Calculated properties

Task: estimate the rev-vdW-DF2 result for the surface reaction Hf(CH₃)₂(ads) + H(ads) → Hf(CH₃)(ads) + CH₄(ads) on Si-terminated HfSi(210) (lattice parameters b < c < a) (remark: this method puts whole depositions too far uphill).
Answer: ΔE_rxn (species adsorbed separately) 0.43 eV

Q: What does r²SCAN molecular dynamics give for one impact of a neutral 50 eV Ar atom on Si(100)-(2×1), with one Cl on each dimer atom (incident at 55° from the normal, on a line that passes 0.91 Å from Cl 1.9 Å above the top and 1.65 Å from Si 1.2 Å below the top, slab at 0 K, depths below the host's highest atom, negative above it) (remark: one trajectory, not a mean)?
A: The projectile dNN (t = 0.8 fs) is 3.72 Å, the projectile dNN (t = 5 fs) is 3.42 Å, the projectile dNN (t = 9.2 fs) is 3.23 Å, the projectile dNN (t = 13.4 fs) is 3.15 Å, the projectile dNN (t = 17.6 fs) is 3.22 Å and the projectile dNN (t = 21.7 fs) is 3.12 Å.

Task: estimate the r²SCAN+rVV10 result for a gain peak (mostly the antisymmetric deformation of CH3 bonded to C; the lower in wavenumber of 2 such) in the infrared difference spectrum (after less before, reacting groups only, field normal to the surface, 20 cm-1 line width) of the step SiH3(NiPr2) → SiH3* + NiPr2* on clean Mo(110) (A_cell = 1.1 nm²) (remark: not checked against measurements; the product may have lower forms).
Answer: gain in integrated IR intensity per cell, taken as that of one line of matching height 2.2 km/mol

Q: What does HISS give for Mo on Ga's site in zinc-blende GaP in F-43m (net spin 1 μB at charge 0 and 0 μB at charge -1)?
A: The total mass-weighted distortion ΔQ (0/-1) is 0.95 amu^½ Å and the largest atom displacement on changing charge state, 0/-1 is 0.03 Å.